Computed values

At the r²SCAN+rVV10 level, Ba₅TeSe₄ [Immm] shows a highest phonon frequency of 171 cm-1, a highest longitudinal phonon frequency at gamma of 171 cm-1, a mean phonon frequency of 94 cm-1, a Debye temperature of the mean phonon frequency of 181 K, a widest phonon gap of 0 cm-1 and a zero point energy of 17.5 meV/atom.
According to PBEsol + spin-orbit coupling, TaB [Cmcm] has a resistivity at 300 K (a) of 14 μΩ cm, a resistivity at 300 K (b) of 9.4 μΩ cm and a resistivity at 300 K (c) of 9.4 μΩ cm. In experiments on TaB (Cmcm), the resistivity is 100 μΩ cm (orthorhombic, 298 K) and the resistivity is 100 μΩ cm (rhombic).
According to HSE06 + spin-orbit coupling, negative charge carriers (e⁻) in AgBiCr₂O₈ [I4̄] has a Seebeck coefficient at 900 K (doping 1e+18 per cm³) of -776 μV/K, a Seebeck coefficient at 900 K (doping 1e+19 per cm³) of -578 μV/K, a Seebeck coefficient at 900 K (doping 1e+20 per cm³) of -380 μV/K and a Seebeck coefficient at 900 K (doping 1e+21 per cm³) of -183 μV/K.
At the r²SCAN+U and HSE06 level, Mn₃TiO₈ [P6₃mc] (remark: signs depend on the cell's orientation) shows a piezoelectric strain coefficient (d15) of 5.2 pC/N, a piezoelectric strain coefficient (d31) of 0.8 pC/N and a piezoelectric strain coefficient (d33) of 2.7 pC/N.
According to HSE06 + spin-orbit coupling, electrons in CaSi7N10 [Pc] has a Seebeck coefficient at 300 K (doping 1e+18 per cm³) of -415 μV/K, a Seebeck coefficient at 300 K (doping 1e+19 per cm³) of -224 μV/K, a Seebeck coefficient at 300 K (doping 1e+20 per cm³) of -77 μV/K and a Seebeck coefficient at 300 K (doping 1e+21 per cm³) of -13 μV/K.
According to r2SCAN meta-GGA, HgPdP2O7 [C2/c] has a highest phonon frequency of 1184 cm-1, a mean phonon frequency of 469 cm-1, a Debye temperature of the mean phonon frequency of 900 K, a widest phonon gap of 133 cm-1, a zero point energy of 87.3 meV/atom and an isochoric specific heat at 298 K of 0.379 J/(g K).
At the HSE06 + spin-orbit coupling level, Ba₃In₂P₄ [C2/c] shows a undoped carriers of each sign (900 K) of 1.5e+15 per cm³.
According to HSE06 + spin-orbit coupling, hole carriers in CdAlSbS [R3m] has a Seebeck coefficient at 300 K (doping 1e+18 per cm³) of 375 μV/K, a Seebeck coefficient at 300 K (doping 1e+19 per cm³) of 190 μV/K, a Seebeck coefficient at 300 K (doping 1e+20 per cm³) of 70 μV/K and a Seebeck coefficient at 300 K (doping 1e+21 per cm³) of 26 μV/K.